Calculated properties

With PBEsol, we obtain for Zn2LaSrSi2 in Pmma, orthorhombic a N(E) within ~0.4 eV of E_F of 0.506 states/eV per atom and a relative energy vs. P-3m1 ordering of 23.11 meV per atom. Calculations on C7H8S in P21, monoclinic with rVV10 yield a cell volume per atom of 10.2 Å^3/atom.